First-principles data

* vitreous Hf2Si2O5N2, reaction Si-N + H2 → Si-H + H-N of one molecule with one Si-N bond, at one 1.68 Å bond picked for a low transition state, with the attacked Si bonded to 2 O and 2 N, and the leaving N to 2 Si and 1 Hf at angles of 121° and 128° to the bond, before the molecule comes: r2SCAN+rVV10 (remark: a learned potential made the glass) q_Bader(attacked Si) 3.20 e, partial charge (Bader) on the leaving N -2.14 e
* amorphous carbon-doped silicon oxide (SiCOH) with a methyl/Si molar ratio of one third (represented by Si30C10O55H30), reaction Si-CH3 + H2S → Si-SH + CH4 of one molecule with one Si-CH3 bond, at one 1.84 Å bond picked for a low product, with the attacked Si bonded to 3 O and 1 C, and the leaving C to 3 H and 1 Si at angles of 110°, 111° and 112° to the bond, in the product: r2SCAN+rVV10 (remark: the glass is a bond-switching model) q_Bader(attacked Si) 3.14 e, AIM charge on the sulfur atom from the reactant molecule -0.71 e
* hydrogenated amorphous silicon carbonitride (SiCN:H) with 21% H (modelled as Si46N32C26H28), reaction Si-C + HCl → Si-Cl + H-C of one molecule with one Si-C bond, at one 1.94 Å bond picked for a low transition state, with the attacked Si bonded to 2 N and 2 C, and the leaving C to 4 Si at angles of 85°, 91° and 134° to the bond, before the molecule comes: r2SCAN+rVV10 (remark: the glass is a bond-switching model) q_Bader(attacked Si) 2.92 e, partial charge (Bader) on the leaving C -2.85 e
* SiOCN (amorphous, 11 at% H, model formula Si40O40N18C10H14), reaction Si-O + HCl → Si-Cl + H-O of one molecule with one Si-O bond, at one 1.63 Å bond picked for a low transition state and for a low product, with the attacked Si bonded to 4 O, and the leaving O to 2 Si at an angle of 144° to the bond, before the molecule comes: r2SCAN+rVV10 (remark: the glass is a bond-switching model) q_Bader(attacked Si) 3.26 e, partial charge (Bader) on the leaving O -1.63 e